compound	space group	theory	total magnetic moment per atom [μ_B/atom]
YP3O9	C2221	DFT-r2SCAN	0.00
TlLa11Nb4O28	P1	DFT-HSE06	0.00
C9LiNb12O6	P-31m	DFT-r2SCAN	0.00
BiCu15Ge7MgS32Zn8	P-4	r2SCANh	0.00
diopside (CaMgO6Si2)	C2/c	r2SCAN+rVV10	0.00
CrLiO4Ti	P4122	r2SCAN+U	0.00
BaBe2O3	Cmcm	DFT-r2SCAN	0.00
Mg2NiIn8	P4/mmm	DFT-r2SCAN	0.00